Relaxed structures from a DFT study of Al on In's site at the In core of the 30° Shockley partial in InP (F-43m)

They can include metastable forms and reference structures, such as a clean host or a free molecule. Learned potentials proposed many of the starting structures, and made any amorphous part.

The defect in the dipole's cell (AlIn287P288, charge -2), relaxed in r2SCAN:
576
Lattice="22.3452 -20.4671 0.9988 21.172 20.4671 -0.9253 0 0 16.707" pbc="T T T"
P 13.005 9.792 -0.408
In 27.55 7.216 -0.258
P 27.515 9.772 -0.256
In 15.433 10.634 -0.277
In 29.912 10.633 -0.339
P 15.464 13.197 -0.25
P 17.896 6.386 -0.228
P 25.144 6.372 -0.198
In 20.314 7.225 -0.194
P 20.285 9.781 -0.207
In 22.697 10.627 -0.203
P 22.699 13.183 -0.16
In 17.889 14.043 -0.171
In 25.105 14.033 -0.195
P 17.964 16.601 -0.074
P 25.131 16.588 -0.108
In 20.387 17.468 -0.051
In 15.858 0.438 0.036
In 22.942 0.412 0.021
P 13.521 -0.485 0.142
In 28.009 -2.96 0.231
In 13.549 -3.038 0.297
P 32.976 -3.737 0.364
In 11.178 -6.571 0.489
In 32.949 -6.317 0.481
P 11.226 -4.056 0.5
P 8.74 -7.293 0.624
In 6.349 -3.009 0.745
In 35.411 -2.918 0.851
P 6.393 -0.447 0.881
In 4.059 0.467 1
P 42.959 -0.44 1.105
In 40.565 0.424 1.172
P 4.401 3.003 1.248
P 35.61 -0.383 1.28
In 6.858 3.831 1.31
P 6.92 6.39 1.42
In 35.886 3.884 1.499
P 9.973 -0.642 1.647
P 33.451 3.171 1.573
P 35.966 6.433 1.561
In 9.361 7.208 1.616
P 11.891 2.92 1.719
In 31.16 7.245 1.678
P 31.138 9.797 1.719
In 11.795 10.676 1.663
In 14.302 3.822 1.845
P 14.243 6.382 1.762
P 28.765 6.384 1.822
In 16.667 7.228 1.85
P 16.652 9.788 1.823
In 26.313 10.623 1.839
P 26.459 2.974 1.941
In 28.865 3.826 1.859
P 21.527 6.375 1.902
In 23.937 7.222 1.891
P 23.905 9.778 1.883
In 19.073 10.632 1.88
P 19.091 13.191 1.921
P 26.306 13.179 1.878
In 21.505 14.044 1.938
P 31.267 -0.447 1.97
P 19.191 2.974 1.954
In 21.603 3.82 1.966
P 21.565 16.602 2.034
In 23.977 17.467 2.007
P 24.183 -0.439 2.105
In 12.245 0.41 2.146
In 19.349 0.424 2.133
In 26.583 0.42 2.064
P 16.951 -0.432 2.185
P 19.521 -17.483 2.302
In 21.929 -16.62 2.254
P 22.003 -14.062 2.338
In 24.42 -13.211 2.342
In 21.996 -6.392 2.338
P 21.932 -3.837 2.261
In 17.103 -2.984 2.299
In 24.346 -2.99 2.267
In 33.496 0.709 2.298
In 17.196 -13.196 2.399
P 24.445 -10.651 2.372
P 17.2 -10.643 2.429
In 19.608 -9.796 2.376
In 26.866 -9.805 2.415
P 19.584 -7.24 2.358
P 26.857 -7.244 2.382
In 14.753 -6.413 2.449
P 14.711 -3.857 2.409
P 29.235 -3.831 2.352
In 31.656 -2.946 2.389
In 29.28 -6.39 2.456
In 9.965 -3.105 2.486
P 31.726 -10.681 2.558
In 12.374 -9.83 2.566
P 12.358 -7.28 2.611
P 34.163 -7.214 2.597
In 7.535 -6.442 2.72
In 36.596 -6.394 2.827
P 7.561 -3.892 2.783
In 7.825 0.425 2.815
P 36.655 -3.833 2.92
In 39.103 -3.006 3.02
P 2.971 -0.44 3.108
P 39.363 -0.456 3.24
In 0.582 0.435 3.167
In 36.971 0.376 3.349
P 8.131 2.928 3.381
P 37.064 2.962 3.557
P 10.583 6.31 3.726
In 34.775 7.266 3.666
In 10.591 3.723 3.75
In 32.377 3.985 3.766
P 32.347 6.513 3.791
In 13 7.214 3.833
P 13.006 9.79 3.77
In 29.933 10.636 3.821
P 17.889 6.374 3.95
In 27.559 7.232 3.912
P 27.527 9.787 3.916
In 15.43 10.64 3.902
P 15.454 13.205 3.929
P 15.529 2.969 3.971
P 30.038 2.966 3.953
In 17.955 3.816 4.026
In 25.238 3.821 4.024
P 25.156 6.377 3.974
In 20.307 7.221 3.985
P 20.287 9.78 3.969
In 22.701 10.631 3.975
P 22.715 13.191 4.015
In 17.879 14.044 4.011
In 25.125 14.048 3.981
In 30.122 0.387 4.097
P 22.832 2.971 4.058
P 17.941 16.602 4.116
P 25.191 16.61 4.066
In 20.362 17.464 4.131
P 27.733 -0.451 4.191
P 20.588 -0.437 4.207
In 15.659 0.422 4.235
In 22.982 0.419 4.186
P 23.123 -17.474 4.341
In 25.546 -16.614 4.344
In 20.723 -2.989 4.345
In 18.291 -16.631 4.39
P 25.626 -14.056 4.435
In 20.792 -13.212 4.431
P 23.208 -7.244 4.434
P 18.321 -3.842 4.38
P 25.565 -3.846 4.375
In 27.985 -2.993 4.415
P 13.223 -0.441 4.368
P 18.383 -14.069 4.475
In 28.054 -13.209 4.5
P 20.81 -10.651 4.463
P 28.09 -10.645 4.515
In 16.002 -9.802 4.529
In 23.226 -9.802 4.457
P 15.978 -7.251 4.521
In 18.38 -6.396 4.45
In 25.628 -6.402 4.46
P 32.989 -3.725 4.537
In 13.479 -2.99 4.475
P 13.603 -10.658 4.624
In 30.519 -9.792 4.626
P 30.532 -7.218 4.564
In 11.115 -6.366 4.672
In 32.952 -6.31 4.656
P 11.062 -3.776 4.694
P 8.737 -7.276 4.794
In 6.435 -3.003 4.914
In 35.453 -2.966 5.022
P 6.735 -0.444 5.008
In 4.292 0.426 5.143
In 33.593 0.676 5.104
P 42.874 -0.442 5.296
In 40.483 0.429 5.376
P 4.438 2.982 5.416
P 35.827 -0.464 5.481
In 6.88 3.815 5.465
P 6.931 6.379 5.584
In 35.946 3.898 5.678
P 35.978 6.446 5.743
P 33.555 3.122 5.844
In 9.365 7.208 5.784
In 11.793 10.677 5.837
P 11.843 2.882 5.925
P 14.231 6.36 5.944
In 31.142 7.293 5.898
P 31.131 9.835 5.912
In 14.273 3.792 6.036
In 28.821 3.83 6.022
P 28.759 6.389 5.996
In 16.657 7.217 6.026
P 16.649 9.78 5.996
In 26.314 10.617 6.015
P 19.199 2.975 6.125
P 26.425 2.969 6.126
In 21.611 3.819 6.138
P 21.53 6.374 6.076
In 23.941 7.217 6.063
P 23.906 9.773 6.058
In 19.071 10.627 6.055
P 19.094 13.187 6.093
P 26.302 13.17 6.06
In 21.509 14.044 6.109
P 31.478 -0.374 6.167
P 21.573 16.603 6.198
In 23.984 17.477 6.163
P 16.97 -0.438 6.282
P 24.154 -0.445 6.3
In 19.364 0.424 6.268
In 26.545 0.415 6.269
In 21.906 -16.617 6.43
P 21.927 -3.84 6.448
In 24.34 -2.995 6.449
P 19.492 -17.479 6.472
P 21.995 -14.059 6.514
In 24.412 -13.201 6.52
P 24.444 -10.642 6.548
P 19.584 -7.238 6.544
In 21.995 -6.394 6.52
P 14.711 -3.86 6.536
P 29.262 -3.81 6.525
In 17.103 -2.989 6.455
In 17.208 -13.189 6.577
P 17.205 -10.637 6.614
In 19.613 -9.793 6.558
In 26.868 -9.797 6.595
P 26.867 -7.234 6.559
In 14.76 -6.413 6.607
In 29.292 -6.374 6.633
In 31.685 -2.9 6.564
In 12.096 0.394 6.563
P 31.727 -10.682 6.732
In 12.377 -9.827 6.704
P 12.361 -7.279 6.701
P 34.159 -7.214 6.774
In 7.533 -6.462 6.905
In 9.929 -3.101 6.921
In 36.592 -6.397 7.018
P 7.532 -3.915 7.002
P 36.641 -3.837 7.131
In 39.081 -2.992 7.211
P 2.999 -0.427 7.196
In 7.682 0.445 7.239
In 0.602 0.436 7.283
P 39.296 -0.438 7.466
In 36.902 0.456 7.61
P 8.087 2.965 7.581
P 9.931 -0.634 7.753
P 37.086 3.011 7.767
In 34.763 7.282 7.843
In 10.563 3.743 7.941
P 10.574 6.325 7.905
P 13.004 9.793 7.946
In 32.368 3.907 7.955
P 32.354 6.459 7.961
In 12.995 7.218 8.008
In 29.912 10.637 8.014
P 15.563 2.973 8.145
P 30.003 3.002 8.123
P 17.898 6.386 8.125
In 27.552 7.215 8.095
P 20.287 9.781 8.146
P 27.517 9.771 8.097
In 15.432 10.634 8.077
P 15.464 13.198 8.105
In 30.191 0.455 8.205
P 22.818 2.966 8.242
In 17.975 3.833 8.199
In 25.223 3.817 8.214
P 25.146 6.371 8.155
In 20.316 7.224 8.16
In 22.701 10.625 8.151
P 22.701 13.182 8.193
In 17.888 14.044 8.183
In 25.108 14.032 8.158
P 25.132 16.587 8.244
P 27.795 -0.432 8.339
P 17.961 16.603 8.28
In 20.385 17.47 8.302
P 20.539 -0.434 8.392
In 15.858 0.439 8.39
In 22.942 0.412 8.374
P 23.122 -17.474 8.504
In 25.549 -16.617 8.502
P 25.579 -3.837 8.549
In 20.703 -2.986 8.523
P 13.521 -0.483 8.496
In 18.319 -16.62 8.587
P 25.627 -14.059 8.601
In 20.798 -13.207 8.612
P 20.819 -10.648 8.642
In 23.232 -9.799 8.636
P 23.217 -7.241 8.612
In 18.364 -6.391 8.629
In 25.636 -6.394 8.635
P 18.297 -3.834 8.559
In 27.999 -2.978 8.584
P 18.391 -14.06 8.656
In 28.059 -13.222 8.667
P 28.09 -10.655 8.689
In 15.987 -9.796 8.706
P 15.957 -7.241 8.701
P 30.528 -7.223 8.742
P 32.973 -3.734 8.718
In 13.55 -3.036 8.65
P 13.577 -10.629 8.802
In 30.517 -9.798 8.802
In 11.18 -6.569 8.842
In 32.947 -6.315 8.834
P 11.228 -4.054 8.854
P 8.741 -7.29 8.977
In 6.352 -3.013 9.098
In 35.41 -2.919 9.208
P 6.393 -0.449 9.234
In 4.06 0.466 9.353
P 42.952 -0.438 9.459
In 40.557 0.425 9.525
P 35.606 -0.385 9.646
P 4.401 3.002 9.6
In 6.857 3.831 9.662
P 6.92 6.39 9.773
In 35.918 3.889 9.882
P 35.969 6.439 9.914
P 9.972 -0.643 10.003
In 9.36 7.208 9.969
In 11.794 10.677 10.016
P 11.892 2.92 10.073
P 33.51 3.147 10.067
P 14.244 6.382 10.115
In 31.148 7.281 10.059
P 31.134 9.826 10.088
In 14.303 3.822 10.198
In 28.831 3.824 10.237
P 28.765 6.384 10.179
In 16.668 7.227 10.203
In 23.94 7.22 10.245
P 16.653 9.787 10.176
P 23.907 9.776 10.237
In 19.073 10.632 10.233
In 26.315 10.623 10.193
P 26.308 13.178 10.232
P 31.272 -0.447 10.333
P 19.194 2.975 10.309
P 26.433 2.969 10.307
In 21.608 3.819 10.325
P 21.529 6.375 10.256
P 19.091 13.191 10.273
In 21.506 14.043 10.29
In 26.579 0.415 10.418
P 21.566 16.602 10.386
In 23.978 17.467 10.359
P 16.951 -0.429 10.539
P 24.179 -0.442 10.459
In 12.245 0.41 10.5
In 19.351 0.425 10.487
In 21.921 -16.621 10.61
P 21.93 -3.838 10.615
In 24.343 -2.993 10.621
P 19.51 -17.482 10.662
P 22.001 -14.063 10.692
In 24.419 -13.212 10.696
P 24.443 -10.652 10.726
In 19.61 -9.794 10.731
P 19.585 -7.239 10.712
P 26.856 -7.247 10.736
In 21.996 -6.393 10.693
P 29.233 -3.835 10.706
In 17.104 -2.982 10.654
In 31.653 -2.947 10.745
In 33.504 0.685 10.716
In 17.2 -13.193 10.754
P 17.203 -10.64 10.782
In 26.866 -9.807 10.769
In 14.755 -6.408 10.804
In 29.279 -6.393 10.811
P 14.712 -3.853 10.763
In 9.965 -3.106 10.841
P 31.726 -10.681 10.912
In 12.377 -9.822 10.924
P 12.36 -7.273 10.966
P 34.162 -7.213 10.95
In 7.539 -6.447 11.078
P 7.563 -3.895 11.138
In 36.595 -6.392 11.182
In 7.824 0.425 11.168
P 36.653 -3.831 11.279
In 39.1 -3.006 11.375
P 2.971 -0.44 11.46
In 0.583 0.435 11.518
P 39.36 -0.455 11.598
In 36.969 0.379 11.715
P 8.131 2.928 11.733
P 37.064 2.963 11.95
In 34.774 7.265 12.021
In 10.591 3.723 12.103
P 10.583 6.311 12.079
P 13.006 9.79 12.123
In 32.375 3.985 12.207
P 32.346 6.512 12.153
In 13 7.214 12.186
In 29.934 10.635 12.198
P 15.529 2.969 12.325
P 30.034 2.964 12.313
P 17.889 6.374 12.303
P 25.156 6.376 12.332
In 20.308 7.221 12.338
In 27.559 7.234 12.269
P 20.287 9.78 12.322
P 27.526 9.788 12.274
In 15.43 10.64 12.254
In 22.701 10.631 12.327
P 15.454 13.205 12.282
In 25.125 14.048 12.335
P 22.834 2.971 12.42
In 17.955 3.815 12.38
In 25.24 3.82 12.398
P 22.715 13.191 12.368
In 17.88 14.043 12.364
P 25.191 16.61 12.419
P 27.729 -0.452 12.546
In 22.982 0.419 12.541
In 30.118 0.385 12.456
P 17.943 16.601 12.468
In 20.364 17.463 12.483
P 20.588 -0.438 12.561
In 15.659 0.422 12.589
P 23.124 -17.474 12.692
In 25.547 -16.614 12.696
P 18.321 -3.843 12.735
P 25.564 -3.847 12.729
In 20.722 -2.99 12.7
P 13.222 -0.441 12.723
In 18.29 -16.631 12.763
P 18.383 -14.069 12.83
P 25.626 -14.056 12.789
In 20.792 -13.212 12.786
P 20.81 -10.652 12.818
In 23.225 -9.803 12.811
P 23.207 -7.245 12.789
In 18.379 -6.397 12.804
In 25.627 -6.403 12.814
In 13.479 -2.99 12.83
In 27.983 -2.994 12.769
In 28.054 -13.209 12.854
P 28.09 -10.645 12.869
In 16.002 -9.803 12.883
P 15.978 -7.252 12.875
P 30.532 -7.218 12.919
P 32.987 -3.725 12.893
P 13.603 -10.659 12.979
In 30.519 -9.793 12.98
In 11.115 -6.366 13.029
In 32.952 -6.309 13.01
P 11.062 -3.776 13.049
P 8.737 -7.276 13.158
In 6.436 -3.004 13.267
In 35.448 -2.957 13.379
P 6.735 -0.444 13.361
In 4.292 0.426 13.495
In 33.576 0.707 13.524
P 42.879 -0.443 13.648
In 40.49 0.428 13.728
P 35.817 -0.453 13.846
P 4.44 2.982 13.768
In 6.881 3.815 13.818
P 6.932 6.379 13.937
In 35.905 3.89 14.063
P 35.972 6.437 14.098
In 9.365 7.208 14.137
In 11.794 10.677 14.19
P 11.842 2.882 14.278
P 33.491 3.151 14.346
P 14.231 6.36 14.297
In 31.154 7.257 14.279
P 16.649 9.779 14.349
P 31.136 9.805 14.28
In 14.272 3.792 14.389
In 28.856 3.833 14.4
P 21.529 6.374 14.43
P 28.758 6.39 14.353
In 16.656 7.216 14.379
In 23.939 7.219 14.418
P 23.903 9.775 14.412
In 19.071 10.626 14.408
In 26.31 10.618 14.37
P 19.094 13.186 14.445
P 26.3 13.171 14.415
P 31.463 -0.382 14.531
P 19.196 2.973 14.48
P 26.453 2.974 14.493
In 21.608 3.819 14.496
In 21.509 14.043 14.462
In 23.984 17.476 14.516
P 16.969 -0.44 14.636
In 19.363 0.423 14.622
In 26.547 0.42 14.625
P 21.574 16.602 14.551
P 24.157 -0.443 14.654
P 19.505 -17.481 14.831
In 21.915 -16.617 14.785
P 21.929 -3.839 14.802
In 17.101 -2.992 14.81
In 24.342 -2.993 14.804
P 21.997 -14.058 14.868
In 17.202 -13.196 14.932
In 24.413 -13.201 14.874
P 24.445 -10.642 14.902
In 19.609 -9.796 14.913
In 26.869 -9.796 14.949
P 19.582 -7.241 14.898
P 26.866 -7.234 14.913
In 21.994 -6.395 14.875
P 14.71 -3.865 14.891
P 29.259 -3.811 14.879
In 31.682 -2.906 14.921
In 12.097 0.394 14.917
P 17.201 -10.643 14.968
In 14.758 -6.419 14.962
In 29.29 -6.374 14.988
P 31.727 -10.682 15.086
In 12.374 -9.835 15.061
P 12.36 -7.287 15.057
P 34.16 -7.214 15.127
In 7.53 -6.458 15.263
In 9.928 -3.101 15.275
In 36.592 -6.395 15.37
P 7.53 -3.912 15.358
P 36.643 -3.836 15.482
P 3.002 -0.428 15.549
In 39.084 -2.995 15.563
In 0.606 0.435 15.636
In 7.682 0.445 15.591
P 39.31 -0.442 15.818
P 8.087 2.965 15.935
In 36.919 0.451 15.961
P 9.931 -0.633 16.105
P 37.096 3.005 16.119
In 34.734 7.239 16.197
In 10.562 3.743 16.294
Al 32.368 3.903 16.322
P 10.574 6.325 16.258
P 32.352 6.298 16.314
In 12.995 7.218 16.362
P 15.56 2.972 16.498
P 30.145 3.061 16.472
In 30.206 0.494 16.559
P 22.821 2.966 16.595
In 17.971 3.833 16.552
In 25.227 3.817 16.568
P 20.538 -0.436 16.745
P 27.811 -0.408 16.693
P 23.13 -17.475 16.858
In 18.325 -16.619 16.938
In 25.555 -16.616 16.855
P 18.294 -3.841 16.913
P 25.588 -3.827 16.903
In 20.701 -2.989 16.876
P 18.391 -14.06 17.01
P 25.629 -14.058 16.954
In 20.799 -13.206 16.966
In 28.06 -13.222 17.021
P 28.091 -10.655 17.043
P 20.819 -10.647 16.995
In 23.233 -9.796 16.99
P 23.22 -7.237 16.965
In 18.357 -6.399 16.982
In 25.639 -6.386 16.989
In 15.972 -9.817 17.06
P 15.95 -7.257 17.055
P 30.529 -7.223 17.095
P 13.561 -10.666 17.156
In 30.518 -9.798 17.156
